| crystal | space group | system | functional | binding energy of one added Zn atom [eV] | voltage for one added Zn atom [V] | volume that one added Zn atom takes up [Å³] | change of the cell's net moment with one Zn atom added [μB] |
|---|---|---|---|---|---|---|---|
| Pt5Te4 | P21/c | interstitial Zn | r2SCAN | -0.65 | -0.33 | 13.5 | 0.00 |